Computed values

## Hf1 Mg2 O6 Pb1 (space group Amm2)
GW (G₀W₀@PBE) results
calculated band gap Eg: 1.90 eV

## Co2TeO6 (space group P42/mnm)
PBE+U results
ΔHf: -1.36 eV atom⁻¹

## Ge2 S1 Se1, two-dimensional crystal
PBE results
E_vac − E_VBM: 4.35 eV

## marcasite-type OsSb2, uniaxial strain ∥ [100]: -1%
HSE06@PBE results
calculated band gap Eg: 0.73 eV
expt.: unstrained OsSb2 (Pnnm): band gap = 0.2 eV

## NbW2CN2 (space group P-6m2)
PBEsol results
cell volume per atom: 10.3 Å^3/atom

## Ge1 Ni3 Pd1 Si3 (space group Pm)
rev-vdW-DF2 results
DOS within ~0.2 eV of EF: 0.296 states/eV per atom

## Nb1 O8 Ta1 Y2 (space group Immm), P = 5 GPa
PET-OMat-S (machine-learned potential) results
cell volume per atom: 13.2 Å^3/atom

## Mo1 Se1 Te1 (space group P63mc), (0001) plane strained biaxially by -1%
PBE+D3(BJ) results
ε⊥ (normal to the (0001) plane): 0.428 %